DFT results

face-centered cubic Co, (100) face, outermost layer Co, subsurface Co by DFT (r2SCAN) -> magnetic moment within the atomic spheres of the uppermost Co atoms 2.04 μ_B